Simulation summary

LC-ωPBE-D3(BJ)/SMD//B3LYP-D4 predicts that the oxidative attack of Br<sub>2</sub> on the In–N bond of the In(OH)<sub>2</sub>(H<sub>2</sub>O)–NH<sub>2</sub> cluster model of InN in water (multistep oxidation in 1 M etchant with 3 extra explicit solvent waters) (remark: this method missed its lab check; includes the metal's uptake of water; the metal may hold too few waters) has a Gibbs energy of the first intermediate relative to the separated reactants (with the bond whole and no new group other than water on the metal, 25 °C) of 10.1 kJ/mol, a Gibbs energy of the second intermediate relative to the separated reactants (with the bond whole and no new group other than water on the metal after the oxidant has split, 25 °C) of -22.0 kJ/mol, a Gibbs energy of the third transition state relative to the separated reactants (In-Br forms, 25 °C) of 2.2 kJ/mol, a Gibbs energy of the third intermediate relative to the separated reactants (with the bond whole and a new group other than water on the metal after the oxidant has split, 25 °C) of -40.2 kJ/mol, a Gibbs energy of the fourth transition state relative to the separated reactants (In-N breaks, 25 °C) of -8.5 kJ/mol and a Gibbs energy of the product complex relative to the separated reactants (25 °C) of -63.5 kJ/mol. r2SCAN-D4/SMD//B3LYP-D4 predicts that F⁻-induced Si–Sn bond scission in the SiGeSn model cluster SiF<sub>3</sub>-SnH<sub>3</sub> in water (3 extra explicit H2O, [etchant] = 1 M, associative pathway) (remark: this method missed its lab check) has a Gibbs energy of the first intermediate relative to the separated reactants (adduct, 25 °C) of -23.4 kJ/mol, a Gibbs energy of the second transition state relative to the separated reactants (Si-O forms, 25 °C) of -9.4 kJ/mol, a Gibbs energy of the second intermediate relative to the separated reactants (adduct, 25 °C) of -26.0 kJ/mol, a Gibbs energy of the third transition state relative to the separated reactants (Si-Sn breaks, 25 °C) of -21.1 kJ/mol, a Gibbs energy of the third intermediate relative to the separated reactants (with the bond broken and a new group on the center, 25 °C) of -44.3 kJ/mol and a Gibbs energy of the fourth transition state relative to the separated reactants (2 H transfers, 25 °C) of -35.6 kJ/mol. LC-ωPBE-D3(BJ)/SMD//B3LYP-D4 gives aqueous-phase acidic hydrolysis of the silicon–nitrogen bond by H<sub>3</sub>O⁺ in silicon nitride modeled as the Si(NH<sub>2</sub>)<sub>2</sub>(OH)-NH<sub>2</sub> cluster (3 extra explicit H2O, [etchant] = 1 M, associative pathway) (remark: this method missed its lab check; a structure keeps a stray imaginary mode) a Gibbs energy of the first intermediate relative to the separated reactants (adduct, 25 °C) of -27.0 kJ/mol.